Simulation summary

tetragonal plutonium diselenide (space group #129) (biaxial ε_∥ = +1.5%, (001) plane) was studied in DFT-PBEsol, where its strain normal to the (001) plane equals -0.976 %.